Computed values

NdOs2B2 [Fddd] by PBEsol → Hubbard-I promotion energy of an f electron into empty conduction states 4.6 eV